Calculations on a nearest-neighbor O_N–v_B pair in hexagonal boron nitride (at the measured lattice, charge -1, spin 1/2, about C2v symmetry, nucleus: B with 3 N at 1.39 to 1.47 Å, 1.39 Å from the atom with the most spin, mean of 2 alike) with HSE06 hybrid DFT yield a C_Q(¹¹B) of 3.60 MHz, an asymmetry parameter of the electric-field-gradient (EFG) tensor of 0.38, a net spin within the atom's Voronoi cell of -0.005 electrons, a s-projected spin magnetization within the atom's PAW sphere of -0.002 electrons and an integrated p spin density inside the atomic PAW sphere of -0.008 electrons.